Simulation summary

With DD-RSH-CAM, we obtain for a vacancy on the nitrogen sublattice (V(N)) in tetragonal ZnAl2GeN4 (space group #121) a transition level above valence band (0/-1) of 4.51 eV and a transition level below conduction band (0/-1) of 0.37 eV.
Calculations on Ca vacancy in Ba2CaAl2As4 (space group C2/m) with r2SCAN+rVV10 with HSE06 band edges (remark: further charges may be stable) yield a transition level above valence band (+2/0) of 0.15 eV, a transition level below conduction band (+2/0) of 0.68 eV, a transition level above valence band (0/-2) of 0.50 eV and a transition level below conduction band (0/-2) of 0.34 eV.
Calculations on a hydrogen interstitial (H(i)) in orthorhombic Sr2ZnS3 (space group #62) with DD-RSH-CAM yield a transition level above valence band (+1/-1) of 2.41 eV and a transition level below conduction band (+1/-1) of 1.66 eV.
Calculations on Al on Si's site next to Ti on Hf's site in HfSiO4 (space group I41/amd) with HSE06 hybrid DFT yield a transition level above valence band (+2/+1) of 0.10 eV, a transition level below conduction band (+2/+1) of 7.14 eV, a transition level above valence band (+1/0) of 0.30 eV, a transition level below conduction band (+1/0) of 6.94 eV, a transition level above valence band (0/-1) of 0.70 eV and a transition level below conduction band (0/-1) of 6.54 eV.
Calculations on a vacancy on the boron sublattice (V(B)) in triclinic NaLiB2N2H10 (space group #2) (on the 2i (0.36, 0.69, 0.7) site) with r2SCAN with HSE06 band edges yield a transition level above valence band (+1/-1) of 4.01 eV and a transition level below conduction band (+1/-1) of 1.55 eV.
With HSE06 hybrid DFT, we obtain for iron substituting for potassium (Fe(K)) in monoclinic K3BAs2 (space group #15) (on the 8f position with (x, y, z) = (0.2, 0.45, 0.98)) a transition level above valence band (+1/0) of 0.72 eV, a transition level below conduction band (+1/0) of 1.38 eV, a transition level above valence band (0/-1) of 2.08 eV and a transition level below conduction band (0/-1) of 0.03 eV.
Calculations on chlorine substituting for oxygen (Cl(O)) in triclinic SrSiO3 (strontium metasilicate) (space group #2) (on the 2i (0.13, 0.6, 0.06) site) with r2SCAN with HSE06 band edges yield a transition level above valence band (+1/-1) of 4.91 eV and a transition level below conduction band (+1/-1) of 1.28 eV.
With r2SCAN with HSE06 band edges, we obtain for a sulfur-on-cadmium antisite (S(Cd)) in rhombohedral Cd4ZnS5 (space group #160) (position 3a, x/a = 0, y/b = 0, z/c = 0.2) a transition level above valence band (+2/+1) of 0.21 eV, a transition level below conduction band (+2/+1) of 1.98 eV, a transition level above valence band (+1/0) of 0.70 eV, a transition level below conduction band (+1/0) of 1.50 eV, a transition level above valence band (0/-1) of 1.72 eV and a transition level below conduction band (0/-1) of 0.47 eV.
With HSE06 hybrid DFT, we obtain for nitrogen substituting for oxygen (N(O)) in orthorhombic CaTi2O5 (space group #55) (Wyckoff site 4h, x = 0.16, y = 0.07, z = 0.5) (remark: further charges may be stable) a transition level above valence band (+3/+1) of 1.54 eV, a transition level below conduction band (+3/+1) of 2.76 eV, a transition level above valence band (+1/-1) of 2.21 eV and a transition level below conduction band (+1/-1) of 2.08 eV.
Calculations on gallium substituting for silicon (Ga(Si)) in α-quartz silica with HSE06 hybrid DFT yield a transition level above valence band (+1/0) of 0.15 eV, a transition level below conduction band (+1/0) of 7.63 eV, a transition level above valence band (0/-1) of 1.38 eV and a transition level below conduction band (0/-1) of 6.40 eV.
Calculations on Mg on Hf's site next to Sr on Hf's site in monoclinic HfO2 (space group P21/c) with HSE06 hybrid DFT (remark: the host may rearrange around Mg_Hf–Sr_Hf(-2); Mg_Hf–Sr_Hf(-4) may not be converged) yield a transition level above valence band (-2/-4) of 2.30 eV and a transition level below conduction band (-2/-4) of 3.39 eV.
Calculations on lithium substituting for magnesium (Li(Mg)) in brannerite-type magnesium metavanadate (space group #12) with DD-RSH-CAM yield a transition level above valence band (+3/+2) of 0.73 eV and a transition level below conduction band (+3/+2) of 4.65 eV.